Calculated properties

At the DFT (PBEsol) level, the (010) orthorhombic MgPtBe2 surface [No. 63] shows a work function of 3.5 eV. According to r2SCAN meta-GGA, the (102) surface of Sr2La [P4/nmm] has a work function of 2.8 eV. According to r2SCAN meta-GGA, the (112) surface of Sc3Pd2Au4 [I4/mmm] has a work function of 3.9 eV. At the DFT (PBEsol) level, the (001) surface of Ba2Pd [I41/amd] shows a work function of 2.6 eV. According to DFT (PBEsol), the (110) tetragonal Fe3Be2Si3 surface [No. 123] (non-spin-polarized) has a work function of 4.9 eV. According to r2SCAN+rVV10, the (10-12) hexagonal Nd5Bi3 surface [No. 193] has a work function of 3.2 eV. At the r2SCAN meta-GGA level, the (001) orthorhombic Lu3SnSe2 surface [No. 71] shows a work function of 3.1 eV. At the r2SCAN meta-GGA level, the (10-11) rhombohedral Fe8Sn surface [No. 148] shows a work function of 4.3 eV. According to r2SCAN+rVV10, the (103) surface of Ta3N [Immm] has a work function of 4.0 eV. According to r2SCAN meta-GGA, the (331) cubic CoNiBe2 surface [No. 225] (non-spin-polarized) has a work function of 4.8 eV. At the DFT (PBEsol) level, the (101) tetragonal Ta4O surface [No. 139] shows a work function of 4.5 eV. At the r2SCAN meta-GGA level, the (101) surface of Fe2NiBe2Ga [P4/mmm] shows a work function of 4.3 eV. At the r2SCAN+rVV10 level, the (211) tetragonal In2Te surface [No. 129] shows a work function of 4.3 eV. According to r2SCAN meta-GGA, the (111) orthorhombic Ti5Pb3 surface [No. 63] has a work function of 3.9 eV. At the r2SCAN meta-GGA level, the (061) orthorhombic TaW2B surface [No. 63] shows a work function of 5.0 eV. According to r2SCAN meta-GGA, the (211) surface of SmNiB4 [Pbam] (no spin) has a work function of 3.7 eV.